{"formula": "asymmetric CSL grain boundary in bcc Mo (Σ = 27, 35.4°, (1 4̄ 1)/(1̄1 4̄ 5)) with an O interstitial", "case": "position 64 in the MLIP stability order of 87 sites (most stable = 1), coverage of 0.79 solute atoms per nm²", "xc": "r2SCAN", "remark": "the solute changed the boundary's structure", "shortest O-Mo distance [Å]": 2.04, "Bader charge of the O solute [e]": -1.26, "Voronoi volume of the O solute [Å³]": 10.7}